Calculated properties

Q: What does r²SCAN give for PrMgSn (I4/mmm)?
A: The resistivity times mean free path along worst axis is 46.2 ×10⁻¹⁶ Ω m².

Q: What does r²SCAN give for ordered Sr0.5Ca0.5Sn3 (P4/mmm)?
A: The electrons per atom (filled shells, Sn 5s) is 1.7, the band centre from the Fermi level (filled shells, Sn 5s) is -6.88 eV, the electrons per atom (filled shells, Sn 5p) is 2.7 and the band centre from the Fermi level (filled shells, Sn 5p) is -2.69 eV.

Task: estimate the r²SCAN result for ScZr2Co2 (P4/mbm).
Answer: plasma frequency 2.26 eV, rms Fermi velocity 1.92 ×10⁵ m/s, resistivity times mean free path 20.4 ×10⁻¹⁶ Ω m², lowest plasma frequency 1.96 eV, highest plasma frequency 2.77 eV and resistivity times mean free path along best axis 13.8 ×10⁻¹⁶ Ω m²

Task: estimate the r²SCAN result for RbTaN2 (I-42d).
Answer: formation energy -1.1 eV/atom

Q: What does r²SCAN give for V5ZnAl4 (P4/mmm)?
A: The mean Bader basin volume (V) is 13.3 Å³, the mean Bader basin volume (Zn) is 15.9 Å³ and the mean Bader basin volume (Al) is 15.2 Å³.

Q: What does HSE06 give for Mg2InOsO6 (R3)?
A: The theoretical band gap is 2.5 eV.

Q: What does r²SCAN give for Hf2Rh5GaB2 (P4/mbm)?
A: The mean interband ε2 from 800 to 2500 nm is 22.

Task: estimate the r²SCAN result for Na2LiGaP2 (Ibam).
Answer: energy above hull 22 meV/atom, cohesive energy 2.88 eV/atom and density 2.67 g/cm³

Task: estimate the r²SCAN result for Sr2RhIr (Amm2).
Answer: interband ε2 (0.5 eV) 18, interband ε2 (0.75 eV) 12, interband ε2 (1 eV) 10, interband ε2 (1.25 eV) 12, interband ε2 (1.5 eV) 12 and interband ε2 (2 eV) 18

Q: What does r²SCAN give for V2MnGe (Ama2)?
A: The elastic constant (C44) is 129 GPa, the elastic constant (C55) is 94.1 GPa and the elastic constant (C66) is 79.5 GPa.

Task: estimate the r²SCAN result for VAsO4 (Pnna).
Answer: theoretical band gap 1.7 eV

Q: What does r2SCAN+U+rVV10 give for Tl6MnCl8 (Fm-3m)?
A: The band centre from the valence band top (filled shells, Cl 3p) is -2.31 eV.

Task: estimate the r²SCAN result for PrOs2Si2 (I4/mmm).
Answer: elastic constant (C11) 290 GPa, elastic constant (C12) 97.0 GPa, elastic constant (C13) 97.0 GPa, elastic constant (C33) 208 GPa, elastic constant (C44) 96.0 GPa and elastic constant (C66) 118 GPa

Q: What does r2SCAN+U shifted to the HSE06 gap give for CaV4O8 (Cm)?
A: The theoretical onset above band gap is 0.17 eV, the onset of direct absorption at 10 per μm is 1.58 eV, the direct absorption at 589 nm is 19 per μm and the efficiency of an ideal solar cell 0.5 μm thick by direct absorption is 27.5 %.

Q: What does r2SCAN+rVV10 give for Ba6Bi4O (P4/mnc)?
A: The nearest neighbours (Ba–O) is 2.41 Å and the nearest neighbours (Bi–Bi) is 3.53 Å.

Task: estimate the r²SCAN result for Sc3NiGa3 (C2/m).
Answer: resistivity times mean free path along worst axis 49.0 ×10⁻¹⁶ Ω m²